| Crystal | Space group | System | Functional | Formation energy [eV] |
|---|---|---|---|---|
| MnNi5O6 | C2/m | neutral vacant nickel site, Ni-rich chemical potentials | r2SCAN+U | 1.43 |
| TaZrRa2O6 | P6_3/mmc | neutral vacant oxygen site, O-rich chemical potentials | r2SCAN | 6.34 |
| GaInCu2Se4 | Pmn2_1 | neutral vacant copper site, Cu-rich chemical potentials | r2SCAN | 0.15 |
| MnAs2O4 | C2 | neutral vacant oxygen site, O-rich chemical potentials | r2SCAN+U | 3.40 |
| NiPd3Si4 | P21/m | neutral Ni vacancy, Ni-rich | r2SCAN | 1.86 |
| FeCuS2 | I-42d | neutral vacant copper site, Cu-rich chemical potentials | r2SCAN | 1.18 |
| Bi2PtPd2Sb | P6_3/mmc | neutral vacant platinum site, Pt-rich chemical potentials | r2SCAN+rVV10 | 0.60 |
| Al2Sr2Li8Sb2Se5 | R-3m | neutral vacant selenium site, Se-rich chemical potentials | r2SCAN | 5.08 |
| AgLuSi2O6 | C2/c | neutral vacant oxygen site, O-rich chemical potentials | HSE06 | 5.08 |
| TiAs2O7 | P2_1/c | neutral vacant oxygen site, O-rich chemical potentials | HSE06 | 1.84 |
| Sn4AlCu3Ir2Hf5 | C2 | neutral vacant copper site, Cu-rich chemical potentials | r2SCAN | 1.76 |
| Mn8Sb16O33 | P1 | neutral vacant oxygen site, O-rich chemical potentials | r2SCAN+U | 0.86 |
| Nb2Mg2O7 | C2/m | neutral vacant oxygen site, O-rich chemical potentials | HSE06 | 5.26 |
| RuTiLa2O6 | P2_1/c | neutral vacant oxygen site, O-rich chemical potentials | r2SCAN | 5.03 |
| WTa2Rb2TeO12 | C2/m | neutral vacant oxygen site, O-rich chemical potentials | r2SCAN | 2.57 |
| BiLiNa2O4 | P4_2/mnm | neutral vacant oxygen site, O-rich chemical potentials | r2SCAN+rVV10 | 1.70 |
| Ca2SrB12O21 | Pm | neutral vacant calcium site, Ca-rich chemical potentials | r2SCAN | 11.21 |
| Ta4HfSc3Ba8O24 | Pm-3m | neutral vacant oxygen site, O-rich chemical potentials | r2SCAN | 7.00 |
| Al2CuNdLa2O9 | P-3c1 | neutral vacant oxygen site, O-rich chemical potentials | r2SCAN | 2.22 |
| RhTiSi | Pnma | neutral vacant titanium site, Ti-rich chemical potentials | r2SCAN | 3.34 |
| ZrHf2N | P6_3/mmc | neutral vacant nitrogen site, N-rich chemical potentials | r2SCAN | 3.60 |
| Al2Co3Si3O12 | Ia-3d | neutral vacant oxygen site, O-rich chemical potentials | r2SCAN+U | 6.23 |
| Sr2PbHfSi2O10 | P-1 | neutral O vacancy, O-rich | r2SCAN | 1.93 |
| jarosite (KFe3S2O14H6) | - | neutral vacant oxygen site, O-rich chemical potentials | r2SCAN+U | 3.07 |